At the GGA-PBE level, MgZn6O7 (C2/m, monoclinic) (+1.2% uniaxial strain along [010]) shows a computed bandgap of 1.26 eV. At the PBE0 level, YLuCl6 (C2, monoclinic) (+0.5% uniaxial strain along [100]) shows a computed bandgap of 6.82 eV.